Simulation summary

According to DFT-PBEsol, the (11-20) surface plane of Ba6Sr8Ni intermetallic (space group R-3, no. 148) (11.3 Å thick) has a surface energy per unit area of 0.41 J m-2.

According to DFT-HSE06, the (001) surface of AgAs2 (space group P21/c) (3.9 Å film) (remark: doubtful: it includes the strain energy of another functional's geometry) has a surface energy per unit area of 0.60 J m-2.

According to DFT-HSE06, the (1 0 1) surface plane of barium strontium bismuth oxide Ba2Sr4Bi3O2 (space group I4/mmm, no. 139) (9.9 Å thick) (remark: doubtful: it includes the strain energy of another functional's geometry) has a surface energy per unit area of 0.51 J m-2.

At the WC level, the (1 0 0) surface plane of plutonium copper silicide PuCu2Si2 (space group I4/mmm, no. 139) (7.9 Å thick) (remark: not the ground state; doubtful: it includes the strain energy of another functional's geometry) shows a surface energy per unit area of 1.81 J m-2.

At the optPBE-vdW level, the (010) surface of Ca2Zn3In (space group Cm) (4.5 Å film) (remark: doubtful: it includes the strain energy of another functional's geometry) shows a surface energy per unit area of 0.85 J m-2.

At the BEEF-vdW level, the (0001) surface plane of Cu2Sn3 intermetallic (space group R-3c, no. 167) (10.5 Å thick) (remark: doubtful: it includes the strain energy of another functional's geometry) shows a surface energy per unit area of 0.68 J m-2.

According to DFT (LDA), the (11-20) surface of Cr2AlC (space group R-3m) (4.2 Å film) (remark: doubtful: it includes the strain energy of another functional's geometry) has a surface energy per unit area of 3.33 J m-2.

At the DFT-HSE06 level, the (11-20) surface of NiCu4Al2 (space group R3m) (6.6 Å film) (remark: doubtful: it includes the strain energy of another functional's geometry) shows a surface energy per unit area of 1.37 J m-2.

At the optB88-vdW level, the (100) surface of BaPtGa3 (space group I4mm) (8.9 Å film) (remark: doubtful: it includes the strain energy of another functional's geometry) shows a surface energy per unit area of 0.86 J m-2.

At the DFT (LDA) level, the (1 0 0) surface plane of potassium lithium zinc telluride KLiZnTe2 (space group C2/m, no. 12) (12.0 Å thick) (remark: doubtful: it includes the strain energy of another functional's geometry) shows a surface energy per unit area of 0.41 J m-2.

According to r2SCAN+SOC, the (1 0 1) surface plane of Nb5W4Mo intermetallic (space group P4/mmm, no. 123) (12.6 Å thick) (remark: doubtful: it includes the strain energy of another functional's geometry) has a surface energy per unit area of 3.36 J m-2.

At the PET-MAD-S 1.6 (machine-learned potential) level, the (11-20) surface plane of Sn4GeTe5 (space group R-3m, no. 166) (8.8 Å thick) shows a surface energy per unit area of 0.21 J m-2.